Simulation summary

CdS [P3m1] was studied in optB86b-vdW, where its density equals 4.81 g/cm3. Experiment gives CdS (wurtzite, P63mc) a density of 4.83 g/cm³. Within phonons alone in r2SCAN, at 300 K, SrMg4Si [Cmcm] is found to have a r2SCAN electron mean free path at 300 K of 14.6 nm. Within r2SCAN+rVV10, from the optical spectrum, HfSiSe [P4/nmm] is found to have a ħω_p (Drude) of 2.31 eV. Ba2Ag2Pb [Immm] was studied in the learned potential PET-MAD, at its own relaxed structure and not DFT's, where its MLIP-relaxed volume equals 32.29 Å^3/atom, its formation energy from a machine learning potential at its own optimized geometries equals -0.480 eV atom⁻¹ and its formation energy with respect to competing phases, with relaxations and energies from the same ML interatomic potential equals 19 meV/atom. PdAu2O4 [P4/m] was studied in DFT-PBEsol, where its formation energy from the elements equals -0.27 eV atom⁻¹. Within DFT-r2SCAN, InNbS2 [R-3m] is found to have a density of 5.25 g/cm3, a formation energy with respect to competing phases of 113 meV/atom, an atomisation energy per atom of 4.62 eV atom⁻¹ and a N(EF) of 0.45 per eV per atom. Within GW (G0W0 from r2SCAN), tetragonal SiS2 [I-42d] (start: r²SCAN) is found to have a calculated band gap Eg of 4.67 eV. NaCaSb [Pnma] was studied in DFT-r2SCAN, where its density equals 3.52 g/cm3, its formation energy with respect to competing phases equals -31 meV/atom and its atomisation energy per atom equals 2.87 eV atom⁻¹. HgCd3S4 [P-3m1] was studied in r2SCAN+rVV10, where its net spin moment equals 0.00 μB/atom. (NO2)H3F4 [R3] was studied in r2SCAN+D4, where its net spin moment equals 0.00 μB/atom. Within DFT-PBE, Nb2W2Al11 [C2/m] is found to have a cell volume per atom of 15.6 Å^3/atom. Within DFT-r2SCAN, CuReN2 [P6_3/mmc] (spin-unpolarized) is found to have a bulk elastic modulus of 273 GPa. cubic HfMo2O8 [P2_13] was studied in DFT-r2SCAN, where its net spin moment equals 0.00 μB/atom. MgNb2MoH4 [P4/mmm] was studied in DFT-r2SCAN, where its formation energy from the elements equals -0.19 eV atom⁻¹. PbGeS3 [Cmc21] was studied in r2SCAN+rVV10, where its formation energy from the elements equals -0.50 eV atom⁻¹. Within r2SCAN+rVV10, Li8SnO6 [R-3] is found to have an εs of 10.4. LaTaF8 [P422] was studied in DFT-r2SCAN, where its clamped-ion permittivity ε∞ computed with the r2SCAN functional equals 2.76. Within DFT-PBE, ScSiBr [P-3m1] is found to have a formation energy from the elements of -1.06 eV atom⁻¹. cubic BaPbO3 [Pm-3m] was studied in r2SCAN+rVV10, where its calculated band gap Eg equals 0.00 eV. Sr3MoO6 [R-3] was studied in DFT-r2SCAN, where its clamped-ion permittivity ε∞ computed with the r2SCAN functional equals 4.20. BaZrCl6 [R-3] was studied in r2SCAN+rVV10, where its ω_max(Γ) without LO-TO splitting equals 329 cm^-1, its position of the strongest Raman peak between 120 and 400 cm⁻¹ equals 169 cm^-1, its dS/dΩ of the strongest Raman line within 120–400 cm⁻¹ equals 208.1 10⁻⁹ per cm and steradian, its total Raman efficiency S_tot in the 120–400 cm⁻¹ window without LO lines equals 450.8 10⁻⁹ per cm and steradian and its integrated intensity of the strongest Raman peak between 120 and 400 cm⁻¹ relative to the whole spectrum equals 43 %. CoSCl6 [R-3] was studied in DFT-r2SCAN, where its cell volume per atom equals 21.3 Å^3/atom. Sr2Mg4Si3 [P-62m] was studied in DFT-r2SCAN, where its formation energy from the elements equals -0.40 eV atom⁻¹. Lu3Pd3Bi2As [P-62m] was studied in a learned potential, quasi-harmonic to first order, on a structure that the potential relaxed and DFT didn't, where its mean linear thermal expansivity at 300 K calculated with a machine-learned force field (MLFF) equals 17.4 ppm/°C, its mean Grüneisen constant at 300 K using a machine-learned force field equals 2.67, its thermal pressure coefficient αK_T at 300 K (MLIP) equals 5.18 MPa/K, its linear thermal expansion coefficient along the a axis at 300 K from a machine-learning potential equals 16.4 ppm/°C, its linear thermal expansion coefficient along the b axis at 300 K from a machine-learned potential equals 16.4 ppm/°C and its MLIP-predicted c-axis CTE at 300 K equals 19.4 ppm/°C. Within r2SCAN+rVV10, Cs2NaGaP2 [Ibam] (remark: without LO-TO splitting) is found to have a highest optical phonon frequency at Γ of 291 cm^-1. Within DFT-r2SCAN, Rb2Mg4P3 [P-3m1] is found to have a density of 2.25 g/cm3, a formation energy with respect to competing phases of 76 meV/atom, an atomisation energy per atom of 2.73 eV atom⁻¹ and a N(EF) of 0.19 per eV per atom. Within r2SCAN+rVV10, NaCu3Se2 [C2/m] is found to have a density of 5.87 g/cm3 and an atomisation energy per atom of 3.58 eV atom⁻¹. Within DFT-r2SCAN, V14OsSb [C2/m] is found to have a formation energy from the elements of -0.15 eV atom⁻¹. K3Cl2F5 [P-3m1] was studied in DFT-HSE06, where its net spin moment equals 0.00 μB/atom. VSbO4 [C2/c] (gap: G0W0) was studied in G0W0 from r2SCAN, where its minimum vertical gap from one-shot GW before the excitonic correction equals 3.61 eV. ZrGa [I4_1/amd] was studied in DFT-r2SCAN, where its formation energy from the elements equals 0.06 eV atom⁻¹. Within HSE06, on the structure from r2SCAN, of the electrons alone, at long wavelengths, CaAl2O4 [P21/c] is found to have an index of refraction calculated with HSE06 of 1.650 and an optical birefringence from the HSE06 hybrid functional of 0.026. In experiments on CaAl2O4 (P21/c), the refractive index is 1.643 (at 589 nm) and the size of the birefringence is 0.02 (single crystal, at 589 nm).